Computed values

rhombohedral Nb5C4N [R-3m], at 10 gigapascals
functional: DFT-HSE06
theoretical band gap: 0.00 eV

tetragonal TaMo8 [I4/mmm], +1.5% isotropic strain within the (100) plane
functional: optPBE-vdW
theoretical band gap: 0.00 eV

tetragonal Sr2Ca2SbBiO [I4mm]
functional: DFT-r2SCAN
formation energy: -1.84 eV per atom

orthorhombic SnBe3S3Se [Pmm2]
functional: mBEEF
volume: 18.5 Å³ per atom